| crystal | symmetry | theory | result |
|---|---|---|---|
| La2AuAl7 | P4mm | r²SCAN | average partial charge on lanthanum by Bader partitioning 1.40 e; average partial charge on gold by Bader partitioning -3.07 e; average partial charge on aluminum by Bader partitioning 0.04 e |
| intermetallic Lu5Pb3 | P63/mcm | r²SCAN | mean imaginary dielectric constant ε₂ due to interband transitions at wavelengths of 800 to 2500 nm 20 |
| intermetallic Sr3Ag9Ga2 | Immm | r²SCAN | width of the hyperbolic frequency range 0.00 eV; mean imaginary dielectric constant ε₂ due to interband transitions at wavelengths of 800 to 2500 nm 47 |
| Sc6GeTe2Se3 | C2/m | HSE06 | calculated SOC-corrected band gap 0.00 eV |
| Y3Zn4Si4 | Immm | r²SCAN | D(E_F) 0.26 per eV per atom |
| LaRh2Si2 (lanthanum rhodium silicide) | I4/mmm | r²SCAN | unscreened Drude ħω_p 4.10 eV; minimum principal-axis bare plasma energy ħω_p,min 3.43 eV; ħω of the lowest plasmon 15.05 eV; percentage of solar radiation absorbed by an opaque slab 47 %; daylight transmittance of a 10 nm film 34 %; width of the hyperbolic frequency range 0.00 eV |
| intermetallic Zr3In3Al2 | P-62m | r²SCAN | mean Zr Bader volume 17.4 Å3; mean In Bader volume 25.3 Å3; mean Al Bader volume 19.8 Å3 |
| Li2VF6 (lithium vanadium fluoride) | P42/mnm | r2SCAN+U | n(V 3d) per atom summed over filled states 2.7; occupied V 3d band center relative to the valence band maximum -4.01 eV; n(F 2p) per atom summed over filled states 5.6; occupied F 2p band center relative to the valence band maximum -3.97 eV |
| intermetallic Ba6NiPtAu2 | R3 | r²SCAN | Ba-5d N(E_F) per eV per Ba atom 0.47; Ni-3d N(E_F) per eV per Ni atom 0.15; Pt-5d N(E_F) per eV per Pt atom 0.051; Au-5d N(E_F) per eV per Au atom 0.015 |
| CeNiPuO6 (cerium nickel plutonium oxide) | P-31c | r2SCAN+U | effective valence band density of states (300 K) 1.4e+21 per cm³; separation of the two highest valence bands in the VBM spin channel 0.00 eV; energy distance to the opposite-spin VBM 0.86 eV |
| Cs2AgCl7 (cesium silver chloride) | I4/mmm | HSE06 | calculated minimum direct band gap 1.76 eV; calculated SOC-corrected band gap 1.65 eV |
| intermetallic CoPdPtAu | P4mm | r²SCAN | enthalpy of formation -0.05 eV atom⁻¹ |
| SrCaAu2P2 (strontium calcium gold phosphide) | P-3m1 | r²SCAN | mean atomic volume 21.9 Å3/atom |
| NaAgSnCl4 (sodium silver tin chloride) | Imma | r2SCAN+rVV10 shifted to the HSE06 gap | absorption threshold for vertical transitions at α = 1 μm⁻¹ 3.74 eV; calculated optical absorption onset relative to E_g 0.17 eV; absorption threshold for vertical transitions at α = 10 μm⁻¹ 4.23 eV; direct contribution to the absorption coefficient at 589 nm 0.00 per μm; ideal solar cell efficiency η (thickness L = 0.5 μm, direct absorption) 0.4 % |
| HfV2B4 (hafnium vanadium boride) | Immm | r²SCAN | average partial charge on hafnium by Bader partitioning 1.70 e; average partial charge on vanadium by Bader partitioning 1.11 e; average partial charge on boron by Bader partitioning -0.98 e |
| monocalcium phosphate | P-1 | r²SCAN | bulk modulus B 50 GPa |
| Ba2MgBr6 | P21/c | r2SCAN+rVV10 | splitting of the top two valence bands 0.03 eV |
| CaGaP (calcium gallium phosphide) | Pnma | r²SCAN | size of the Ga NMR quadrupolar coupling C_Q 29.1 MHz; highest Ga NQR frequency 15.2 MHz; EFG tensor eigenvalue V_zz for P 7.20 ×10²¹ V/m²; P quadrupolar asymmetry parameter η_Q 0.35 |
| Cr2Pt9Zn | P4/mmm | r²SCAN | n(Cr 3d) per atom summed over filled states 4.9; occupied Cr 3d band center relative to the Fermi level -2.09 eV; n(Pt 5d) per atom summed over filled states 9.0; occupied Pt 5d band center relative to the Fermi level -3.57 eV; n(Zn 3d) per atom summed over filled states 10; occupied Zn 3d band center relative to the Fermi level -7.16 eV |
| ScNb2Pd9 | I4/mmm | r²SCAN | closest Nb–Pd contact distance 2.73 Å; distance between nearest palladium atoms 2.76 Å; closest Sc–Pd contact distance 2.78 Å |
| LiIn2PaS6 (lithium indium protactinium sulfide) | R3 | r²SCAN | electron band mass 9.80 m_e |
| Li2AgUCl8 (lithium silver uranium chloride) | P-1 | r2SCAN+U | mean Li Bader volume 3.8 Å3; mean Ag Bader volume 22.8 Å3; mean U Bader volume 17.4 Å3; mean Cl Bader volume 34.4 Å3 |
| intermetallic Ca2Pt3AuGa4 | P-4m2 | r²SCAN | σ_abs/V for a small spherical nanoparticle in water at λ = 400–700 nm 29 μm²/μm³; σ_abs/V for a small spherical nanoparticle in water at λ = 700–1350 nm 3.7 μm²/μm³ |
| ZrTiS6 (zirconium titanium sulfide) | Pm | r2SCAN+rVV10 | enthalpy of formation -1.28 eV atom⁻¹ |
| KFeCr2O7(O2) | P21/m | r2SCAN+U shifted to the HSE06 gap | refractive index at 589 nm for light polarized at 22° to a 2.24; refractive index at 589 nm for light polarized along b 2.36; refractive index at 589 nm at 19° to the c axis 3.10 |
| HgCrPuO6 (mercury chromium plutonium oxide) | C2/c | r2SCAN+U | mean atomic volume 13.9 Å3/atom |
| intermetallic La3Zn7Ga4 | C2/m | r²SCAN | reflectivity for light of wavelength 450 nm 59 %; reflectivity for light of wavelength 550 nm 63 %; reflectivity for light of wavelength 633 nm 63 %; reflectivity for light of wavelength 650 nm 63 % |
| Sc2SbP | R-3m | r²SCAN | EFG tensor eigenvalue V_zz for Sc -0.01 ×10²¹ V/m²; EFG tensor eigenvalue V_zz for Sb -4.14 ×10²¹ V/m²; Sb quadrupolar asymmetry parameter η_Q 0.00; size of the Sb NMR quadrupolar coupling C_Q 54.3 MHz; highest Sb NQR frequency 16.3 MHz; EFG tensor eigenvalue V_zz for P -0.37 ×10²¹ V/m² |
| intermetallic Zr2Rh5Sn | Pbam | r²SCAN | σ_abs/V for a small spherical nanoparticle in water at λ = 400–700 nm 8.2 μm²/μm³; σ_abs/V for a small spherical nanoparticle in water at λ = 700–1350 nm 3.0 μm²/μm³ |
| SrBiO2F | P21/m | r2SCAN with spin–orbit coupling | r2SCAN gap with SOC 3.01 eV |
| alpha-Bi(SeO3)Cl | - | r2SCAN shifted to the HSE06 gap | zero-frequency electronic refractive index 2.03; electronic dielectric constant 4.13; optical constant n at 589 nm 2.09; birefringence Δn at long wavelengths 0.098; Δn(589 nm) 0.108; Abbe value 25 |
| Cs2RbSb2Br9 | P-3m1 | r2SCAN+rVV10 | splitting of the top two valence bands 1.23 eV |